[r2SCAN] interstitially incorporated Fe in amorphous HfO₂, in charge state +2, mean value across supercells (remark: a learned potential made the glass): Bader net charge q_B of Fe at the initial site of the migration path = 1.39 e, net magnetic moment (spin) before the hop = 4 μB, nearest-neighbor distance of Fe in the initial state of migration = 1.91 Å, E_strain(IS) of the amorphous host, migration = 1.94 eV